[r2SCAN+SOC] Y4SnSbSeS in P2/m: E_f = -1.6 eV atom⁻¹